DFT results

Calculations on substitutional cobalt on the silicon site (Co_Si) in 3C-silicon carbide (3C polytype, charge -1, spin 2, about D2d symmetry, nucleus: Si with 4 C at 1.85 to 1.89 Å, 3.08 Å from the atom with the most spin, mean of 8 alike) with DFT-HSE06 (remark: the isotropic part lacks core polarization) yield a ²⁹Si isotropic hyperfine coupling constant of -1.01 MHz and an axial component b of the ²⁹Si hyperfine tensor (A∥ = a + 2b) of -0.43 MHz.
Calculations on B on Si's site next to interstitial Ni in diamond cubic Si in Fd-3m (charge 0, spin 1/2, about Cs symmetry, nucleus: Si with 1 B at 2.17 Å, 3 Si at 2.38 to 2.42 Å and 1 Ni at 2.54 Å, 2.54 Å from the atom with the most spin) with r2SCAN on HSE06 geometries (remark: another electronic state than HSE06's; the isotropic part lacks core polarization) yield a ²⁹Si isotropic hyperfine coupling constant of -10.6 MHz and an axial component b of the ²⁹Si hyperfine tensor (A∥ = a + 2b) of -3.01 MHz.